Calculated properties

[harmonic transition-state theory on rev-vdW-DF2] surface reaction cyclo[CH₂CH₂CH₂CH₂CHCH](ads) → cyclo[CH₂CH₂CH₂CHCHCH](ads) + H(ads) on Pt(111) (remark: this method missed its lab check on barriers): log10(k1/s⁻¹), forward step, T = 200 °C = 7.9, log10(k1/s⁻¹), forward step, T = 300 °C = 8.7, log10(k1/s⁻¹), forward step, T = 400 °C = 9.3, log10 of the reverse reaction rate per site in s⁻¹ at unit coverages and 300 °C = 4.7, log10 of the reactive sticking coefficient at 300 °C = 0.0
[r2SCAN meta-GGA] a-InGaZnO₄ (cooling rate 3 K/ps), Ga atom (bonded to 4 O at 1.82 to 1.86 Å) (the highest in coupling of 3 such), pristine, quenched model 6 (remark: such values missed their lab check; a learned potential made the glass; the sign means little, as η is near 1): ⁷¹Ga quadrupolar coupling constant C_Q = 7.1 MHz, asymmetry parameter η of the electric field gradient tensor = 0.92
[r2SCAN on r2SCAN+rVV10 geometries] antipolar o-HfO₂ (001) film (Pbca, freestanding, 6 cation layers thick), indexed on a 10.0 × 5.2 × 5.0 Å cell, bare, doped with 2 N for O and 1 O vacancy per 52 Å² cell, dopants in the outermost cation layer (remark: the same calculation in r2SCAN+rVV10 missed its lab check; includes a rearrangement of a face with the dopants in the middle): E_seg relative to the film center (negative favors segregation) = -1.098 eV per N
[DD-r2SCAN] cubic GaAs, Ga monovacancy adjacent to O at the As position, net magnetization 2 μB (q = 0), 1 μB (q = -1): (0/−1) acceptor level above the valence band = 0.22 eV, (0/−1) acceptor level below the conduction band = 1.13 eV
[rev-vdW-DF2] solid Y(C11H21Si2)3 (C11H21Si2 has SMILES C[Si](C)(C)c1cc[c-]([Si](C)(C)C)c1), molecular crystal in the P21/c structure, primitive cell of 4 formula units (remark: this method missed its lab check on differences between like compounds; this functional's sublimation energies depend on the pseudopotentials): vibrationless sublimation energy Δ_subE at 0 K = 181.2 kJ mol⁻¹, subl. enthalpy (298 K, ΔE_static − 2RT approximation) = 176.3 kJ mol⁻¹, negative of the intermolecular lattice energy = 191.4 kJ mol⁻¹, monomer relaxation energy E(optimized) − E(crystal geometry) = -10.2 kJ mol⁻¹
[r2SCAN meta-GGA] amorphous In-Ga oxide (In:Ga = 1:2), O atom (bonded to 1 In and 2 Ga; 3.72 Å from the defect) at interstitial H (charge -1; as a hydroxyl; nearest metals Ga at 2.5 Å, In at 2.7 Å, Ga at 2.8 Å, Ga at 3.0 Å and In at 3.1 Å) (remark: not checked against measurements; a learned potential made the glass; metals trap two of the electrons, and in HSE06 such forms are almost never as stable as charge +1; without the cell's charged background, about 0.2 eV higher per unit of positive charge; with the core hole its sign may differ): O 1s BE shift (initial state only) vs. mean O BE of the defect-free film = -0.08 eV, initial-state oxygen 1s core-electron binding energy minus that of the same atom without the defect = -0.03 eV
[transition-state theory on HSE06-D3(BJ) on r2SCAN+rVV10 geometries] 1H-MoS₂ monolayer (free-standing) with two nearest-possible S vacancies on opposite faces, plus one P atom (remark: not checked against measurements; bonds of the sheet break open; only between two bound sites, not for getting free; leaving the opening costs more; rough, by a factor of ten or more; no tunnelling): common logarithm of the rate per second of passage over the barrier through the sheet, from where it lands, at 25 °C = -19.9, common logarithm of the rate per second of passage over the barrier through the sheet, from where it lands, at 400 °C = -1.7
[r2SCAN meta-GGA] Ia-3 In₂O₃ with 9.5×10²⁰ Pb atoms/cm³ occupying 3.12% of the In positions, dopants: neutral and periodic, site neighbors: 6 O, lattice: undoped r2SCAN, site symmetry: 2, SOC: off (remark: not checked against measurements; another form is close in energy, and other methods may prefer it; its carriers are neither clearly free nor bound): ΔE_VBM (doped minus undoped, host cores aligned) = -0.031 eV, unfolded weight at the valence band edge Ev = 99 %, Pb-projected weight of the valence-band edge = 0.1 %, difference in valence band edge energy between spin channels (minority minus majority) = 0.003 eV, ΔE_CBM (doped minus undoped, host cores aligned) = -0.276 eV, unfolded weight at the conduction band edge Ec = 87 %
[r2SCAN+rVV10//rev-vdW-DF2] solid Ta(C5H15N2Si)2Cl3 (C5H15N2Si has SMILES CN(C)[N-][Si](C)(C)C), molecular crystal, space group P21/c, 8 formula units per primitive cell (remark: the same calculation in rev-vdW-DF2 missed its lab check on differences between like compounds): vibrationless sublimation energy Δ_subE at 0 K = 139.8 kJ mol⁻¹, subl. enthalpy (298 K, ΔE_static − 2RT approximation) = 134.8 kJ mol⁻¹
[r2SCAN with a full core hole] amorphous In-Zn mixed oxide with a molar In-to-Zn ratio of 2:1, O atom (neighbours In at 2.12 Å (which has 5 O), In at 2.15 Å (6 O), In at 2.39 Å (6 O), In at 2.40 Å (6 O)), defect-free quenched configuration #2, spectral broadening 1 eV, measured ZnO peak used as the energy calibration standard (remark: such values missed their lab check; a learned potential made the glass): O K-edge absorption onset at a cross section of 0.25 Mb = 531.38 eV, O K-edge XAS centroid (528–548 eV) = 537.73 eV, O K-edge XANES peak energy (peak 1 of 3) = 533.2 eV, energy of the 2nd of 3 peaks in the O K-edge XANES = 537.2 eV, hν at O K-edge XAS peak 3 of 3 = 539.6 eV
[r2SCAN meta-GGA] antipolar orthorhombic (Pbca) ZrO2 with La on 6.25% of the cation sites and Nb on 6.25% of the cation sites, clamped to the polar phase's (001) plane at +2% biaxial strain, in its own lowest orientation, one quasi-random Zr28La2Nb2O64 cell (remark: not checked against measurements): minimum pseudocubic lattice parameter = 4.994 Å, length of the middle pseudocubic axis = 5.211 Å, maximum pseudocubic lattice parameter = 5.418 Å
[HSE06 hybrid DFT] zinc-blende ZnSe [No. 216], native Se interstitial, charge-state-specific ground-state geometry (remark: not checked against measurements): P_min (q = 0), lowest principal value of the elastic dipole tensor Pij (P > 0 for expansion) = 8.5 eV, median of the three elastic dipole tensor eigenvalues for the defect with charge 0 (positive when the crystal tends to expand) = 11.6 eV, maximum eigenvalue of the elastic dipole tensor Pij for q = 0 (positive = expansive) = 13.9 eV
[r2SCAN meta-GGA] CeO₂ [No. 225], C1 fluorite lattice, fully relaxed shear along [100] on the (001) plane (remark: past the first instability in r2SCAN): d(Ce–O) of the most stretched bond at shear strain γ = 49% = 2.922 Å
[r2SCAN with half a core hole] amorphous Ga-Zn mixed oxide with a molar Ga-to-Zn ratio of 1:1, O atom (neighbours Ga at 1.84 Å (which has 4 O), Zn at 1.98 Å (4 O), Zn at 2.04 Å (4 O), Zn at 2.21 Å (4 O)), defect-free quenched configuration #1, spectral broadening 1 eV, measured ZnO peak used as the energy calibration standard (remark: such values missed their lab check; a learned potential made the glass): O K-edge absorption onset at a cross section of 0.25 Mb = 532.57 eV, O K-edge XAS centroid (528–548 eV) = 538.92 eV, O K-edge XANES peak energy (peak 1 of 2) = 536.0 eV, energy of the 2nd of 2 peaks in the O K-edge XANES = 544.4 eV
[r2SCAN meta-GGA] interstitial B near the interface of amorphous Al2O3 on amorphous InGa3Zn2O8, 1.4 Å into the amorphous InGa3Zn2O8 from interface 2, bonded to 4 O at charge +3, bonded to 1 Ga + 2 O at charge +1 (remark: one site in one model; includes a wider rearrangement of the stack; the defect moves or rebonds away from this site; not converged with the cell's size; an unsure charge correction; its depth differs with its charge; the same calculation in HSE06 missed its lab check): effective correlation energy U for defect charge q = +2 = -3.91 eV
[r2SCAN meta-GGA] amorphous In-Zn mixed oxide with a molar In-to-Zn ratio of 1:3, O atom (bonded to 1 In and 3 Zn; 3.54 Å from the defect) at an O vacancy holding two H (charge 0; as two H on metals; the missing O was bonded to 1 In and 3 Zn; nearest metals In at 2.0 Å, Zn at 2.1 Å, Zn at 2.1 Å, Zn at 2.3 Å and In at 3.3 Å) (remark: not checked against measurements; a learned potential made the glass; with the core hole its sign may differ): O 1s BE shift (initial state only) vs. mean O BE of the defect-free film = -0.11 eV, initial-state oxygen 1s core-electron binding energy minus that of the same atom without the defect = 0.07 eV
[PW6B95-D3(BJ)//ωB97X-D3(BJ)] gas-phase protonolysis WO₂Cl₂ + (CH₃)₃CNH₂ → WO₂((CH₃)₃CNH)Cl + HCl (remark: the same calculation in ωB97M-V missed its lab check on transition metals' reaction enthalpies): enthalpy change of the reaction at 298 K = 10.9 kJ mol⁻¹
[a mean-field microkinetic model on r2SCAN+rVV10//rev-vdW-DF2 (worse than guessing on published processes)] thermal ALD of NiSi on Ni/Si-terminated NiSi(010) (axes b < a < c) from Ni(tmeda)Cl2, then SiH2I2, doses: 10 Pa for 2 s then 100 Pa for 10 s, with 5 s purges, tmeda: tetramethylethylenediamine (remark: this model missed its lab check; growth from the precursor alone may be false; the model has no sink for the precursor's carbon, so any that stays limits growth; some by-products' volatility is assumed; the precursor may be bound too weakly, as this method favours another spin; saturation is unsure, as dense layers rebuild the surface; self-limited growth, off the film's composition): net Ni growth per cycle at 200 °C = 2.5 atoms/nm², net Si growth per cycle at 200 °C = 1.3 atoms/nm²
[r2SCAN meta-GGA] amorphous In-Ga-Zn oxide (In:Ga:Zn = 2:1:1), O atom (bonded to 3 In; 2.65 Å from the defect) at an O vacancy holding one H (charge -1; as H on metal; the missing O was bonded to 1 In, 2 Ga and 1 Zn; nearest metals Ga at 1.6 Å, Ga at 1.6 Å, Zn at 2.1 Å, In at 2.1 Å and In at 3.7 Å) (remark: such values missed their lab check; a learned potential made the glass; it may ionize in a larger cell; metals trap two of the electrons, and in HSE06 such forms are almost never as stable as charge +1): ¹⁷O QCC (C_Q) = -3.02 MHz, asymmetry parameter η of the electric field gradient tensor = 0.78
[DFT (PBEsol)] hydroxylated (101) face of α-cristobalite SiO₂ with 4.9 OH nm⁻² present as single silanols, band of the antisymmetric C-H stretch of CH3 bonded to O (6 modes per cell) at the reacting site after the step Hf-O-H* + Ti(OMe)4 → Hf-O-Ti(OMe)3* + MeOH (earlier: HfCl4 binds at O-H and loses Cl as HCl, then H2O replaces the grafted group's Cl with OH, releasing HCl (three times)), 1.6 nm² supercell (remark: such values missed their lab check in r2SCAN+rVV10; the product may have lower forms): harmonic freq. (intensity-weighted avg.) = 3001 cm-1
[PBEsol on r2SCAN geometries] W₂C [No. 162], vacancy-mediated migration of Os, on the W sublattice, in a pair with one W vacancy (remark: not checked against measurements; activation energies built on it missed their lab check): migration barrier Em (∥ [001]) = 2.91 eV, upper-bound activation energy for migration in three dimensions = 3.24 eV, highest saddle-point energy for solute jumps, relative to the most stable solute–vacancy pair = 2.57 eV
[r2SCAN meta-GGA] CaF₂ [No. 225], interstitial H atom adjacent to a native F interstitial, charge 0, C3v symmetry, atom: the defect's H, with 1 F and 3 Ca as neighbours: largest principal self-force constant with all other atoms frozen = 23.9 eV/Å², on-site force constant along the intermediate principal axis (all other atoms fixed) = 4.89 eV/Å², self-force constant along the softest principal axis with the rest of the lattice frozen = 4.88 eV/Å², EZP(H) − EZP(D) in the harmonic approximation = 86 meV
[ωB97M-V/SMD//B3LYP-D4] aqueous cleavage of the In-O bond of [In(OH)3-OSi(OH)3]⁻ (a cluster model of a silicate of In) by H2O2 (keeping its O-O bond), extra explicit waters: 3, etchant: 1 M, path: new group binds to the metal first (remark: this method missed its lab check; the metal has fewer neighbors than in many solids, so may react far more easily than its film; the metal may hold too few waters; ωB97M-V's barriers on metals are below measured ones; forms with a further bridge, which can be much lower, were left out): gas-phase electronic contribution to the activation free energy at 25 °C = -7.7 kJ mol⁻¹, solvation contribution to the Gibbs free energy of activation (implicit solvent, 25 °C) = 40.9 kJ mol⁻¹, zero-point component ΔE_ZPE of the Gibbs activation energy at 25 °C = 1.7 kJ mol⁻¹, finite-temperature enthalpy correction to the Gibbs free energy barrier (without ZPVE) at 25 °C = -3.3 kJ mol⁻¹, entropy correction (-TΔS) to the Gibbs activation energy at 25 °C = 7.7 kJ mol⁻¹
[HSE06 hybrid DFT] orthorhombic Sb2Se3 [Pnma], interstitial Ti (remark: a lower state may be missing; this method missed its lab check on levels): PL FWHM (300 K, electron capture, initial charge +4) = 0.23 eV
[rev-vdW-DF2 on r2SCAN+rVV10 geometries] non-crystalline TeO₂, reaction Te-O + HF → Te-F + H-O of one molecule with one Te-O bond, mean from a sample of 3 typical bonds (remark: the same calculation in r2SCAN+rVV10 missed its lab check on reaction energies; a learned potential made the glass; many such bonds gave no path; at some sites the attacked bond doesn't fully break): energy of reaction from the separated gas molecule and glass, negative when energetically favored = 0.04 eV
[rev-vdW-DF2] bare wurtzite ZnO(101̄0), ordered monolayer of the carboxylic acid C5H10O2 (R-COOH → RCOO* + H*, R = butyl, H* on a surface anion), surface density 2.98 molecules per nm², 1 in each cell: count of tail torsion angles in the gauche state = 0 per cell, mean molecule–substrate bond count = 2 per molecule, average distance from the adsorbate's O to the surface Zn atoms it is bonded to = 2.01 Å
[G0W0@ωB97X-D3(BJ)//ωB97X-D3(BJ)] gaseous SbH2(OtBu), name: (tert-butoxo)dihydridoantimony (remark: not checked against measurements): BE of occupied level 14 (levels counted from the highest, degeneracies grouped) = 22.4 eV, BE of occupied level 15 (levels counted from the highest, degeneracies grouped) = 24.8 eV, BE of occupied level 16 (levels counted from the highest, degeneracies grouped) = 30.0 eV
[r2SCAN on HSE06 geometries] α-Al2O3 [R-3c], interstitial Mo, charge +1, spin 1/2, about Ci symmetry, nucleus: Al with 6 O at 1.84 to 1.97 Å, 3.69 Å from the atom with the most spin, mean of 2 alike: ²⁷Al nuclear quadrupole coupling constant (NQCC) = -2.80 MHz, spin-up minus spin-down electron count in the atom's Voronoi cell = 0.002 electrons
[r2SCAN on HSE06 geometries] m-ZrO₂, Ta at the Zr position adjacent to Cl at the O position, charge -1, spin 1/2, on the O site with 3 Zr at a mean 2.09 Å, about C1 symmetry, nucleus: Zr with 6 O at 2.03 to 2.26 Å and 1 Cl at 2.60 Å, 3.64 Å from the atom with the most spin (remark: hardly checked against measurements for such a metal; this charge is never the stable one; the isotropic part is numerically unsure by about 3 MHz; the isotropic part lacks core polarization; in a test radical the isotropic part was over 25% off the all-electron value): isotropic component of the ⁹¹Zr hyperfine tensor = -12.6 MHz
[r2SCAN+rVV10] hydrogen-terminated Ge(110) surface, reaction Ga(CH3)3(g) + H* → Ga(CH3)2* + CH4(g) (exchange with a surface group; the two bonds swap partners) at a surface Ge atom, surface cell area 1.36 nm²: ZPE correction to the activation barrier, relative to the adsorbed state = 0.00 eV, difference in zero-point energy between the transition state and the separated reactants = 0.04 eV, ΔE_ZPE of adsorption, prior to reaction = 0.04 eV, change in zero-point energy from the separated reactants to the separated products = 0.09 eV
[r2SCAN+rVV10] vacancy-compensated Ba-doped Pca2₁ Hf₀.₅Zr₀.₅O₂, Ba on 3.12% of cation sites and vacancies on 1.56% of O sites, (001) film under -3% biaxial strain, one quasirandom Zr₁₆Hf₁₅BaO₆₃ supercell, lowest of the unconstrained polarization-reversal paths found, 32 f.u. reversed: V‡ per cation site = 32.53 Å^3, calculated E_gap (at the transition state) = 4.3 eV
[ωB97X-D3(BJ)] SiI₂(CH₃)₂ + HI → SiI₃CH₃ + CH₄ TS (protolysis, gas phase), singlet-state reaction: interatomic distance R(Si-C) of the cleaving bond = 2.16 Å, Si-C Mayer bond order (breaking bond) = 0.60, interatomic distance R(H-I) of the cleaving bond = 2.15 Å, H-I Mayer bond order (breaking bond) = 0.33, interatomic distance R(Si-I) of the incipient bond = 3.02 Å, Mayer bond order of the incipient Si···I bond = 0.45